DFT results

Interstitial O next to a vacancy of Al in Al2Sc (space group Fd-3m) was studied in r²SCAN (remark: not checked against measurements), where its ΔE_f relative to the most stable O site (Al-rich limit set by E_f = 0 for a native defect) equals 1.67 eV, its ΔE_f relative to the most stable O site (Sc-rich limit set by E_f = 0 for a native defect) equals 0.60 eV and its formation energy relative to the most stable O site, at the midpoint of the chemical potential range equals 1.14 eV.